DFT results

## cubic ZrSb in #198
r2SCAN meta-GGA results
net magnetic moment: 0.0 μB/atom